Calculated properties

compound  system  functional  remark  initial-state part of the C 1s shift (relative to C bonded to O and Co in gaseous CCTBA, a mean over 6 such atoms) [eV]
clean monoclinic HfO₂(1̄11) slab  C atom (in C12H10Co2O6; bonded to O, C and 2 Co) of reacted dicobalt hexacarbonyl tert-butylacetylene (rearranged), adsorption density 0.76 nm⁻²  r2SCAN ΔSCF on r2SCAN+rVV10 geometries  not checked against measurements; other products may be lower  0.35